Simulation summary

WSe2 (P63mc), holes by r2SCAN + spin-orbit coupling (remark: The undoped crystal's own electrons and holes change the coefficient by 10 μV/K or more up to 10¹⁸ per cm³ at 900 K, and the second set's often at heavier doping and lower temperature too. Those values hang on the gap, and on giving electrons and holes the same relaxation time. r2SCAN usually makes a gap too narrow. HSE06 gives these bands a gap of 1.46 eV) -> (PF/τ)_max (300 K, abs(S) ≥ 100 μV/K) 8.9 ×10¹⁰ W/(m K² s)
ZnC₄O₄·2H₂O (C2/c, No. 15), positive charge carriers (holes) by HSE06 + spin-orbit coupling (remark: The holes are so heavy that they may hop rather than move in bands, which the calculation assumes) -> peak thermoelectric power factor per relaxation time at room temperature 8.4 ×10¹⁰ W/(m K² s), peak thermoelectric power factor per relaxation time at 600 K 9.4 ×10¹⁰ W/(m K² s), peak thermoelectric power factor per relaxation time at 900 K 9.8 ×10¹⁰ W/(m K² s)
LaAuSb₂ (P4/nmm, No. 129), mobile electrons by r2SCAN + spin-orbit coupling (remark: The undoped crystal's own electrons and holes change the coefficient by 10 μV/K or more up to 10²¹ per cm³ at 300 K, up to 10²¹ at 600 K and up to 10²¹ at 900 K, and the second set's often at heavier doping and lower temperature too. Those values hang on the overlap, and on giving electrons and holes the same relaxation time. r2SCAN can close a real gap. HSE06 gives these bands no gap) -> peak thermoelectric power factor per relaxation time at room temperature 5.4 ×10¹⁰ W/(m K² s), peak thermoelectric power factor per relaxation time at 600 K 15 ×10¹⁰ W/(m K² s), peak thermoelectric power factor per relaxation time at 900 K 20 ×10¹⁰ W/(m K² s)
Ba₃LaScS₆ (R-3c, No. 167), mobile electrons by HSE06 + spin-orbit coupling -> peak thermoelectric power factor per relaxation time at 900 K 34 ×10¹⁰ W/(m K² s)
AgSeF₅ (Cc, No. 9), positive charge carriers (holes) by HSE06 + spin-orbit coupling (remark: The holes are so heavy that they may hop rather than move in bands, which the calculation assumes) -> peak thermoelectric power factor per relaxation time at room temperature 8.3 ×10¹⁰ W/(m K² s), peak thermoelectric power factor per relaxation time at 600 K 8.2 ×10¹⁰ W/(m K² s), peak thermoelectric power factor per relaxation time at 900 K 7.1 ×10¹⁰ W/(m K² s)
MgH₄C₄O₆ (C2/c, No. 15), mobile electrons by r2SCAN + spin-orbit coupling -> peak thermoelectric power factor per relaxation time at room temperature 14 ×10¹⁰ W/(m K² s), peak thermoelectric power factor per relaxation time at 600 K 17 ×10¹⁰ W/(m K² s), peak thermoelectric power factor per relaxation time at 900 K 17 ×10¹⁰ W/(m K² s)
vacancy-ordered double perovskite Cs₂PtBr₆ (Fm-3m, No. 225), positive charge carriers (holes) by HSE06 + spin-orbit coupling -> peak thermoelectric power factor per relaxation time at room temperature 16 ×10¹⁰ W/(m K² s), peak thermoelectric power factor per relaxation time at 600 K 32 ×10¹⁰ W/(m K² s), peak thermoelectric power factor per relaxation time at 900 K 37 ×10¹⁰ W/(m K² s)
SrP₈N₁₄ (Cmcm, No. 63), mobile electrons by HSE06 + spin-orbit coupling -> peak thermoelectric power factor per relaxation time at 900 K 18 ×10¹⁰ W/(m K² s)
LaSc(BO3)2 (R-3), electrons by HSE06 + spin-orbit coupling -> peak thermoelectric power factor per relaxation time at room temperature 15 ×10¹⁰ W/(m K² s), peak thermoelectric power factor per relaxation time at 600 K 28 ×10¹⁰ W/(m K² s), peak thermoelectric power factor per relaxation time at 900 K 33 ×10¹⁰ W/(m K² s)
C3H5LiO2 (P21/c), holes by HSE06 + spin-orbit coupling (remark: The holes are so heavy that they may hop rather than move in bands, which the calculation assumes) -> peak thermoelectric power factor per relaxation time at room temperature 5.2 ×10¹⁰ W/(m K² s), peak thermoelectric power factor per relaxation time at 600 K 5.8 ×10¹⁰ W/(m K² s), peak thermoelectric power factor per relaxation time at 900 K 6.2 ×10¹⁰ W/(m K² s)
Sr₂Ca₂Bi₂Se (I4/mmm, No. 139), mobile electrons by r2SCAN + spin-orbit coupling (remark: The undoped crystal's own electrons and holes change the coefficient by 10 μV/K or more up to 10¹⁸ per cm³ at 900 K, and the second set's often at heavier doping and lower temperature too. Those values hang on the gap, and on giving electrons and holes the same relaxation time. r2SCAN usually makes a gap too narrow. HSE06 gives these bands a gap of 0.48 eV) -> (PF/τ)_max (600 K, abs(S) ≥ 100 μV/K) 15 ×10¹⁰ W/(m K² s)
HfSiSe (P4/nmm, No. 129), mobile electrons by HSE06 + spin-orbit coupling -> peak thermoelectric power factor per relaxation time at 900 K 0.45 ×10¹⁰ W/(m K² s)
C3H3KO3 (P21/c), electrons by HSE06 + spin-orbit coupling -> peak thermoelectric power factor per relaxation time at room temperature 5.2 ×10¹⁰ W/(m K² s), peak thermoelectric power factor per relaxation time at 600 K 9.8 ×10¹⁰ W/(m K² s), peak thermoelectric power factor per relaxation time at 900 K 13 ×10¹⁰ W/(m K² s)
CaYCuS₃ (Cmcm, No. 63), positive charge carriers (holes) by HSE06 + spin-orbit coupling -> peak thermoelectric power factor per relaxation time at room temperature 8.7 ×10¹⁰ W/(m K² s), peak thermoelectric power factor per relaxation time at 600 K 26 ×10¹⁰ W/(m K² s), peak thermoelectric power factor per relaxation time at 900 K 41 ×10¹⁰ W/(m K² s)
Cu₃VTe₃S (R3m, No. 160), mobile electrons by HSE06 + spin-orbit coupling -> peak thermoelectric power factor per relaxation time at room temperature 27 ×10¹⁰ W/(m K² s), peak thermoelectric power factor per relaxation time at 600 K 43 ×10¹⁰ W/(m K² s), peak thermoelectric power factor per relaxation time at 900 K 50 ×10¹⁰ W/(m K² s)
LuAl₃C₃ (P6₃/mmc, No. 194), positive charge carriers (holes) by r2SCAN + spin-orbit coupling (remark: The undoped crystal's own electrons and holes change the coefficient by 10 μV/K or more up to 10¹⁹ per cm³ at 600 K and up to 10²⁰ at 900 K, and the second set's often at heavier doping and lower temperature too. Those values, of which some even have their sign reversed, hang on the gap, and on giving electrons and holes the same relaxation time. r2SCAN usually makes a gap too narrow. HSE06 gives these bands a gap of 0.70 eV) -> (PF/τ)_max (300 K, abs(S) ≥ 100 μV/K) 4.1 ×10¹⁰ W/(m K² s), (PF/τ)_max (600 K, abs(S) ≥ 100 μV/K) 12 ×10¹⁰ W/(m K² s), (PF/τ)_max (900 K, abs(S) ≥ 100 μV/K) 31 ×10¹⁰ W/(m K² s)
57R-SiC, mobile electrons by r2SCAN + spin-orbit coupling -> (PF/τ)_max (300 K, abs(S) ≥ 100 μV/K) 4.3 ×10¹⁰ W/(m K² s), (PF/τ)_max (600 K, abs(S) ≥ 100 μV/K) 28 ×10¹⁰ W/(m K² s)
Cs₂PdH₄ (P4₂/mnm, No. 136), positive charge carriers (holes) by HSE06 + spin-orbit coupling (remark: The holes are so heavy that they may hop rather than move in bands, which the calculation assumes) -> peak thermoelectric power factor per relaxation time at room temperature 12 ×10¹⁰ W/(m K² s), peak thermoelectric power factor per relaxation time at 600 K 15 ×10¹⁰ W/(m K² s), peak thermoelectric power factor per relaxation time at 900 K 17 ×10¹⁰ W/(m K² s)
SrYO(BO3) (Pnma), electrons by r2SCAN + spin-orbit coupling -> peak thermoelectric power factor per relaxation time at 600 K 11 ×10¹⁰ W/(m K² s)
BaGaAlS₄ (P4/nbm, No. 125), positive charge carriers (holes) by HSE06 + spin-orbit coupling -> peak thermoelectric power factor per relaxation time at room temperature 13 ×10¹⁰ W/(m K² s), peak thermoelectric power factor per relaxation time at 600 K 25 ×10¹⁰ W/(m K² s), peak thermoelectric power factor per relaxation time at 900 K 33 ×10¹⁰ W/(m K² s)
Ge₂Sb₂Se₅ (P-3m1, No. 164), mobile electrons by r2SCAN + spin-orbit coupling (remark: The undoped crystal's own electrons and holes change the coefficient by 10 μV/K or more up to 10¹⁹ per cm³ at 600 K and up to 10¹⁹ at 900 K, and the second set's often at heavier doping and lower temperature too. Those values, of which some even have their sign reversed, hang on the gap, and on giving electrons and holes the same relaxation time. r2SCAN usually makes a gap too narrow. HSE06 gives these bands a gap of 0.38 eV) -> peak thermoelectric power factor per relaxation time at 600 K 46 ×10¹⁰ W/(m K² s), peak thermoelectric power factor per relaxation time at 900 K 78 ×10¹⁰ W/(m K² s)
Sb₂TeSe₂ (R-3m, No. 166), mobile electrons by r2SCAN + spin-orbit coupling (remark: The undoped crystal's own electrons and holes change the coefficient by 10 μV/K or more up to 10¹⁸ per cm³ at 600 K and up to 10¹⁹ at 900 K, and the second set's often at heavier doping and lower temperature too. Those values hang on the gap, and on giving electrons and holes the same relaxation time. r2SCAN usually makes a gap too narrow. HSE06 gives these bands a gap of 0.50 eV) -> (PF/τ)_max (600 K, abs(S) ≥ 100 μV/K) 25 ×10¹⁰ W/(m K² s)
HBO2 (P21/c), electrons by r2SCAN + spin-orbit coupling -> (PF/τ)_max (300 K, abs(S) ≥ 100 μV/K) 3.2 ×10¹⁰ W/(m K² s)
Bi₃InTe₆ (R3m, No. 160), positive charge carriers (holes) by HSE06 + spin-orbit coupling -> (PF/τ)_max (300 K, abs(S) ≥ 100 μV/K) 2.2 ×10¹⁰ W/(m K² s), (PF/τ)_max (600 K, abs(S) ≥ 100 μV/K) 8.8 ×10¹⁰ W/(m K² s)